compound & space group & case & theory & electronic DOS in a window of about ±0.2 eV centered on the Fermi energy [states/eV per atom] \\
\hline
Ge & Ia-3 & - & rSCAN & 0.153 \\
(010) TiPdSi2 surface & Pmc21 & 14.3-Å-thick slab & AM05 & 0.592 \\